Calculated properties

## Ti3Ni2Rh2As4 [Pm]
r²SCAN results
bulk modulus B$_0$: 158 GPa